Computed values

An O atom (bonded to 1 In, 1 Ga and 1 Zn; 3.74 Å from the defect) at an O vacancy (charge +2; the missing O was bonded to 1 In, 1 Ga and 1 Zn; nearest metals Zn at 1.7 Å, In at 2.3 Å, Ga at 2.3 Å, Ga at 3.3 Å and Zn at 3.5 Å) in low-density amorphous structure of InGaZnO4 at 4.75 grams per cubic centimetre was studied in r2SCAN meta-GGA (remark: such values missed their lab check; a learned potential made the glass), where its electric quadrupole coupling constant C_Q of the O-17 nucleus equals 4.67 MHz and its η (EFG) equals 0.52.